DFT results

Ba3AgSi5 (P-62m, No. 189) | r2SCAN meta-GGA | formation energy: -0.48 eV per atom
Ta4As3Te2 (R3m, No. 160) | r2SCAN+rVV10 | formation energy: -0.55 eV per atom
BaSr2Hf2O7 (I4/mmm, No. 139) | PBE0 | formation energy: -3.35 eV per atom
Hf5Ir3B (P6_3/mcm, No. 193) | r2SCAN+rVV10 | formation energy: -0.79 eV per atom